| Crystal | System | Method | Remark | Result |
|---|---|---|---|---|
| bare Cu(111) | reaction [C4H2S]H* + RuO4 → [C4H2S]ORuO2(OH)* at a full inhibitor layer of thiophene (bound by thiophene → C4H3S* + ½ H2; 4.7 per nm²), 1.48 nm² cell | r2SCAN+rVV10 | not checked against measurements; the adsorbed precursor is ionized, so this holds only at about one per cell | activation barrier (from the adsorbed state) 0.71 eV |
| a-Al2O3 (7.2 OH/nm²) | reaction O-H* + SiMe2Cl2 → O-SiMe2Cl* + HCl (SiMe2Cl2 = dichlorodimethylsilane), supercell area 1.11 nm², p_gas = 10 Pa | transition-state theory on rev-vdW-DF2//r2SCAN+rVV10 | this method missed its lab check on sticking probabilities; a lower path may exist; an adduct forms first, over the path's highest saddle; one patch of a glass that a learned potential made; the adsorbed product is no minimum; the slab has a lower form | log10 of the net rate per site in s⁻¹, ignoring competing reactions (150 °C) -0.4; log10 of the net rate per site in s⁻¹, ignoring competing reactions (250 °C) -0.5; log10 of the net rate per site in s⁻¹, ignoring competing reactions (350 °C) -0.6; log10 of the net rate per site in s⁻¹, ignoring competing reactions (450 °C) -0.7 |
| bare tungsten(110) | reaction Hf(NMe2)4 → Hf(NMe2)3* + NMe2* (Hf(NMe2)4 = tetrakis(dimethylamido)hafnium) at a full inhibitor layer of acetone (bound by acetone → C3H5O* + ½ H2; 4.7 per nm²), supercell area 1.48 nm², p_gas = 10 Pa | transition-state theory on rev-vdW-DF2//r2SCAN+rVV10 | not checked against measurements; a structure isn't fully relaxed; from a constrained structure, not a true saddle; with estimated vibrations | log10 of the rate constant of the reaction from the adsorbed state in s⁻¹ (250 °C) -25.5 |
| a-SiO2 (4.1 OH/nm²) | reaction [C8H17O3P]H* + Hf(NMe2)4 → [C8H17O3P]Hf(NMe2)3* + HNMe2 (Hf(NMe2)4 = tetrakis(dimethylamido)hafnium) at a full inhibitor layer of octylphosphonic acid (bound by OctPO3H2 + OH* → PC8H18O3* + H2O; 4.1 per nm²), less one molecule per cell,, supercell area 1.45 nm², p_gas = 10 Pa | transition-state theory on rev-vdW-DF2//r2SCAN+rVV10 | not checked against measurements; a higher saddle may lie on the way; an unconfirmed saddle; one patch of a glass that a learned potential made; the reference layer relaxed to a lower form; the slab has a lower form; with estimated vibrations | Arrhenius activation energy of the reaction from the adsorbed state (250 °C) 0.43 eV; log10 of the rate constant of the reaction from the adsorbed state in s⁻¹ (250 °C) 8.2; log10 of the reverse rate constant in s⁻¹ (250 °C) 4.2; log10 of the reaction probability per collision (250 °C) -5.1 |
| bare ruthenium(0001) | reaction HfCp(NMe2)3 → Hf(C5H5)(NMe2)2* + NMe2* (HfCp(NMe2)3 = (cyclopentadienyl)tris(dimethylamido)hafnium) at a full inhibitor layer of (dimethylamino)dimethyl(octyl)silane (bound by SiMe2(nOct)(NMe2) → SiC12H28N* + ½ H2; 1.9 per nm²), less one molecule per cell,, 1.57 nm² supercell | r2SCAN+rVV10 | the inhibitors move aside, over an unknown barrier; the reference layer relaxed to a lower form | Bader charge of the reacting Ru atom at the transition state 0.17 e; Bader charge of the reacting Hf atom at the transition state 2.26 e; Bader charge of the reacting N atom at the transition state -1.12 e |
| a-HfO2 (6.7 OH/nm²) | reaction O-[C3H9Si]* + ZrCl4 → O-ZrCl3* + [C3H9Si]Cl at a full inhibitor layer of (dimethylamino)trimethylsilane (bound by SiMe3(NMe2) + H* → SiC3H9* + C2H7N; 2.5 per nm²), supercell area 1.19 nm², p_gas = 10 Pa | transition-state theory on r2SCAN+rVV10 | not checked against measurements; one patch of a glass that a learned potential made; with estimated vibrations | log10 of the prefactor of the reaction from the adsorbed state in s⁻¹ (250 °C) 13.6; log10 of the rate constant of the reaction from the adsorbed state in s⁻¹ (250 °C) 1.1 |
| a-MoO3 with 4.1 OH/nm² (Mo native oxide model) | reaction Ru(EtCp)2 → C14H17Ru* + H* (by C-H scission; Ru(EtCp)2 = bis(ethylcyclopentadienyl)ruthenium) at a full inhibitor layer of pyridine (bound by pyridine → C5H4N* + H*; 2.0 per nm²), less one molecule per cell,, 1.46 nm² supercell | HSE06-D3(BJ)//r2SCAN+rVV10 | not checked against measurements; an unconfirmed saddle; its electronic state is in doubt; one patch of a glass that a learned potential made | transition-state energy (relative to the separated reactants) 1.33 eV; activation barrier (from the adsorbed state) 2.30 eV; shift of the transition-state energy by the inhibitor (inhibited less uninhibited surface, each at its best site) 1.34 eV |
| Si0.5Ge0.5(100) with Si–Ge dimers each carrying OH on the Si and H on the Ge, the OH alternating sides along the row | inhibitor layer of butanethiol (bound by BuSH → C4H9S* + H*, opening a bond of the surface), 1.22 nm² supercell | HSE06-D3(BJ)//r2SCAN+rVV10 | r2SCAN+rVV10 missed its lab check on layers' densities and losses; one more molecule would fit; this layer may not form | saturation coverage (until sites run out or further molecules gain over 0.5 eV less than the first) 1.6 molecules per nm² |